| formula | system | theory | remark | result |
|---|---|---|---|---|
| W(110) with a (2×1) array of threefold-coordinated O adatoms at a coverage of 0.5 ML | reaction Mo(CO)6 → Mo(CO)5* + CO*, 1.13 nm² cell, gas at 10 Pa | transition-state theory on r2SCAN+rVV10 | this method missed its lab check on sticking probabilities | log10 of the backward rate constant (s⁻¹) at 250 °C 7.2 |
| TiN(100) (clean surface) | reaction [C2H5S]* + Ru(tmm)(CO)3 → [C2H5S]Ru(tmm)(CO)2* + CO (Ru(tmm)(CO)3 = tricarbonyl(trimethylenemethane)ruthenium) at a full inhibitor layer of diethyl sulfide (bound by Et2S → C2H5S* + C2H5*; 2.2 per nm²), 1.78 nm² cell, gas at 10 Pa | transition-state theory on rev-vdW-DF2//r2SCAN+rVV10 | not checked against measurements; a higher saddle may lie on the way; an unconfirmed saddle; other bonds change too; with estimated vibrations | log10 of the backward rate constant (s⁻¹) at 250 °C 2.7 |
| amorphous HfO2 surface bearing 6.7 OH groups per nm² | reaction O-H* + Hf(OiPr)4 → O-Hf(OiPr)3* + iPrOH (Hf(OiPr)4 = tetraisopropoxohafnium) at a full inhibitor layer of bis(dimethylamino)dimethylsilane (bound by SiMe2(NMe2)2 + H* → SiC4H12N* + C2H7N; 1.7 per nm²), 1.19 nm² cell, gas at 10 Pa | transition-state theory on r2SCAN+rVV10 | not checked against measurements; a surface atom is drawn up, over an unknown barrier; from a constrained structure, not a true saddle; one patch of a glass that a learned potential made; the top may be a constrained point on the way into the layer; with estimated vibrations | log10 of the backward rate constant (s⁻¹) at 250 °C 8.8; lg of the reactive collision probability at the surface at 250 °C -12.4 |